{"formula": "a-SiO2 (4.1 OH/nm²)", "case": "band of the bend of OH bonded to Hf and Si (the lower in wavenumber of 2 such; one mode per cell) at the reacting site before the step (O)2HfCl2* + H2O → (O)2HfCl(OH)* + HCl (earlier: HfCl4 binds at O-H and loses Cl as HCl, then the grafted group loses Cl as HCl to another O-H), 1.5 nm² surface cell", "xc": "DFT-PBEsol", "remark": "not checked against measurements; one small patch, and a learned potential made the glass; less sure, as it couples to atoms that were held", "integrated IR absorption intensity per cell, polarised along the surface normal [km/mol]": 10}